First-principles data

transition-state theory on r2SCAN+rVV10 with PBEsol's prefactor gives a single Sb adatom at a B step (with a triangular microfacet) of Ti(0001) (remark: this method missed its lab check on barriers; only a scale, as the barrier is under 3 kT) a terrace hopping rate per path at 250 °C of 1.6e+11 s⁻¹ and a terrace hopping rate per path at 400 °C of 2.7e+11 s⁻¹.
HSE06-D3(BJ)//r2SCAN+rVV10 predicts that the ligand transfer F* + Al(C2H5)3 → C2H5* + AlF(C2H5)2, which hands C2H5 to a top Al atom (originally bonded to 3 O and 3 F) on fluorinated α-Al2O3(0001), with 15.3 F per nm² (1.37 nm² cell) (remark: r2SCAN+rVV10 missed its lab check on barriers; a surface atom is also pulled from its site) has an intrinsic barrier from the adsorbed state of 1.60 eV, an energy of the transition state relative to the isolated reactants of 0.91 eV and a transition-state energy relative to the adsorbed products of 0.74 eV.
r2SCAN+rVV10 on rev-vdW-DF2 geometries gives an ordered monolayer of the alkyne C20H38 (C-H* + R-C≡CH → C-CH=CHR*, R = octadecyl) on diamond(111), with one H on each top C atom (5.21 molecules per nm², 2 per cell) (remark: this kind of calculation missed its lab check; such changes were mostly too negative) a work function change upon coating (vacuum level shift, no band bending) of -0.36 eV.
r2SCAN + T-matrix predicts that a Ni(In) center in zinc-blende InAs (neutral, 3 unpaired electrons) (remark: not checked against measurements; leaves out scattering by the defect's spin or reorientation; the change in the bonds probably reaches beyond the atoms calculated; the host's gap nearly or wholly closes in this functional) has a lowest resonance frequency of phonon scattering from scattering phase shifts, sharp and broad resonances alike of 2.0 THz.
r2SCAN+rVV10 gives the reaction Mg-O + HF → Mg-F + H-O of one molecule with one Mg-O bond in a-CaMgSi₂O₆ (at one 1.92 Å bond picked for a low transition state, with the attacked Mg bonded to 5 O, and the leaving O to 1 Si, 1 Mg and 1 Ca at angles of 119° and 131° to the bond, before the molecule comes) (remark: a learned potential made the glass) a Bader charge on the attacked Mg atom of 1.69 e and a leaving O Bader charge of -1.60 e.
r2SCAN with HSE06 band edges predicts that a Mn(B) center in cubic BAs (F4̄3m, #216) (remark: a further charge may be stable; this method missed its lab check) has a max. stable charge state q of 1 e and a q_min (lowest stable charge state) of -1 e.
LAK on r2SCAN geometries gives a Ga atom (bonded to 4 O; 2.62 Å from the defect) at interstitial H (charge -1; as H on metal; nearest metals In at 2.0 Å, In at 2.0 Å, Ga at 2.6 Å, Zn at 3.2 Å and In at 3.3 Å) in amorphous 2:3:1 indium-gallium-zinc oxide (remark: such values missed their lab check; a learned potential made the glass; usually not the lowest form at this charge) a nuclear quadrupole coupling constant C_Q of ⁷¹Ga of -16.7 MHz.
r2SCAN + Landauer transport gives C at the Σ = 9 (114)[11̄0] symmetric tilt grain boundary in fcc Ir (interstitial, 0.8 solute atoms per nm²) (remark: this method missed its lab check on pure metals' clean boundaries; a lower structure may exist; may not be converged) an additional specific resistance due to the solute of 0.032 fΩ m², an AR of 0.582 fΩ m², a mean electron reflection probability of 54.3 % and an area-normalised Landauer conductance, G/A of 0.9330 ×10¹⁵ S/m².
r2SCAN with semicore states predicts that an O atom (bonded to 3 In at 2.08 to 2.15 Å) in amorphous In₂O₃ (defect-free, quenched sample 6) (remark: such values missed their lab check; a learned potential made the glass) has an electric quadrupole coupling constant C_Q of the O-17 nucleus of 3.84 MHz.
ωB97M-V/C-PCM//B3LYP-D4 predicts that the aqueous cleavage of the Si-Si bond of SiH2(SiH3)-SiH3 (a cluster model of silicon) by HF2⁻ (6 further explicit waters, etchant at 1 mol/L, associative path) (remark: this method missed its lab check; no saddle was found, so a constrained structure stands in for it) has a G_TS2 − ΣG(isolated reactants) at 25 °C (cleavage of the Si–Si bond and transfer of H) of 109.9 kJ mol⁻¹ and a third transition-state free energy at 25 °C for silicon–fluorine bond formation with hydrogen transfer, referenced to infinitely separated reactants of 112.4 kJ mol⁻¹.
GGA-PBEsol gives the band of the antisymmetric deformation of CH3 bonded to In and Mo (the lower in wavenumber of 2 such; one mode per cell) at the reacting site after the step InMe3 → InMe2* + Me* on clean Mo(110) surface (1.1 nm² cell) (remark: such values missed their lab check in r2SCAN+rVV10; the product may have lower forms) a harmonic vibrational wavenumber ν̃ of 1185 cm⁻¹.
PBEsol on r2SCAN geometries gives Ni migration by the vacancy mechanism in Ta2AlC (P63/mmc) (on Al's site, paired with a vacancy of Al) (remark: not checked against measurements; a lower path may be missing; activation energies built on it missed their lab check) an in-plane migration barrier, (001) plane of 0.69 eV and a maximum saddle-point energy of the dopant-moving jumps, with the lowest dopant–vacancy pair as zero of 0.64 eV.